Computed values

DFT (PBE) gives BaTiO3 [Pm-3m] (on the lattice of SrTiO3) a mean nearest-neighbour (NN) spacing of 2.134 Å and an average Ba-site bond length (12 nearest neighbors) of 2.787 Å.
PBE+D3(BJ) gives InGa3Te4 [P3m1, trigonal] (+2% biaxial strain in the (0001) plane, other dimensions held) a mean nearest-neighbour (NN) spacing of 2.644 Å, a shortest Ga–neighbor distance in the first coordination shell of 2.461 Å and a d_max from Ga to its first coordination shell of 2.725 Å.